Calculated properties

According to r2SCAN ΔSCF on r2SCAN+rVV10 geometries, a surface Ru atom (bonded to 9 Ru, and to N of the adsorbate; 0.1 Å above the adsorbate-free surface's top heavy atom; one of 2 alike) beside intact adsorbed Sn(NMe2)4 on bare Ru(0001) (coverage 0.99 per nm²) (remark: its lab check passed, but had no case like this; partly dissociated, with a bond stretched by over 18%; at best metastable, as a reacted form is lower) has a Ru 3d5/2 binding energy (referenced to the Fermi level, calibrated to one measured line) of 279.85 eV, a ΔBE(Ru 3d5/2) vs. the substrate peak of -0.14 eV, an initial-state part of BE(Ru 3d5/2) − BE(substrate Ru 3d5/2) of -0.11 eV and a final-state contribution to the Ru 3d5/2 core-level shift relative to the substrate peak of -0.03 eV.
At the r2SCAN ΔSCF on r2SCAN+rVV10 geometries level, a surface Ru atom (bonded to 8 Al and 6 Ru; 2.1 Å below the surface's top heavy atom; one of 8 alike) of bare (110) face of RuAl (remark: its lab check passed, but had no case like this; its calibration, in a metal, may not carry over) shows a Ru 3d5/2 binding energy (referenced to the Fermi level, calibrated to one measured line) of 278.81 eV.